Calculated properties

crystal, system, theory, remark, "C 1s binding energy shift relative to C bonded to H, O and 2 C in gas-phase AlMe2(OiPr) [eV]"
amorphous SiO2 with 4.1 OH per nm², "C atom (in C4H10AlO; bonded to H, O and 2 C) of reacted AlMe2(OiPr) (split into C4H10AlO (on O) and CH3 (on Si)), coverage 0.69 per nm²", HSE06 ΔSCF on r2SCAN+rVV10 geometries, "not checked against measurements; one small patch, and a learned potential made the glass; the surface is metastable, as it has a lower form; other products may be lower", 0.27